Computed values

ZrPdSb (space group Pnma, orthorhombic), neutral Pd vacancy (VPd), 24-atom cell
functional: DFT-r2SCAN
DOS within ~0.4 eV of EF: 0.478 states/eV per atom

Na3WO4Cl (space group P4/nmm, tetragonal), substitutional P impurity at the O site (PO), 1 in 16
functional: MS0
remark: doubtful: it includes the strain energy of another functional's geometry
energy of substitution: 5.7 eV

Y2AgSe(001) surface (space group Cmcm, orthorhombic), 6.2 Å film
functional: HISS
remark: doubtful: it includes the strain energy of another functional's geometry
specific surface energy: 1.0 J/m^2

Ti5NbRu6(001) surface (space group Immm, orthorhombic), 6.5 Å film
functional: DFT-PBEsol
vacuum work function: 4.6 eV

PtPdIn (space group C2/m, monoclinic)
functional: HSE12
DOS within ~0.4 eV of EF: 0.234 states/eV per atom

ordered Cd0.2Hg0.4Zn0.4Se(11-20) surface (space group R3m, rhombohedral), 6.3 Å film
functional: DFT-r2SCAN
calculated smallest valence-to-conduction band gap at the same k-point: 1.548 eV

MoPd4(10-11) surface (space group R-3m, rhombohedral), 9.5 Å film
functional: HSE03
calculated VBM–CBM gap: 0.0 eV

HfPt4S2Se8, substitutional Br impurity at the Se site (BrSe) (site 6 of 8) in a sheet, 1 in 16
functional: DFT-r2SCAN
calculated occupied-unoccupied gap: 0.000 eV

Ga2AlAsS3 (space group Cm, monoclinic)
functional: MACE-MPA-0 (machine-learned potential)
G_Hill: 21.89 GPa
modulus of elasticity (Hill average): 55.74 GPa
maximum phonon frequency at Γ (simulation cell): 461.4 1/cm
νH: 0.273
aggregate compressional wave velocity VP: 4.514 km s⁻¹
transverse elastic wave velocity in the polycrystal: 2.522 km s⁻¹

BaZnP (space group C2/m), (100) surface, 11.4 Å film
functional: DFT-HSE06
calculated smallest valence-to-conduction band gap at the same k-point: 1.044 eV

RhAl6Ge2 (space group P31m, trigonal), neutral Rh antisite on the Ge site (RhGe), 54-atom cell, from the pure elements
functional: OFR2
remark: doubtful: it includes the strain energy of another functional's geometry
E_form: -2.3 eV

PdAuIn2 (space group Fm-3m, cubic)
functional: MACE-MPA-0 (machine-learned potential)
K0: 86 GPa

CaTi2WO8(100) surface (space group C2/m, monoclinic), 10.5 Å film
functional: DFT-HSE06
calculated smallest valence-to-conduction band gap at the same k-point: 3.369 eV

InGaSb2 (space group Pm), neutral In vacancy (site 3 of 3), 24-atom cell, from the pure elements
functional: DFT (LDA)
remark: doubtful: it includes the strain energy of another functional's geometry
E_form: 2.3 eV

Sr2ZnWO6(100) surface (space group I4/m, tetragonal), 11.1 Å film
functional: r²SCAN+D3(BJ)-ATM
electron affinity χ: 3.1 eV

RhPd, thin (0001)-oriented layer, about 9 Å thick ({0001} on the underlying hexagonal axes), with Au for the outermost Pd
functional: DFT-r2SCAN
DOS within ~0.2 eV of EF: 1.141 states/eV per atom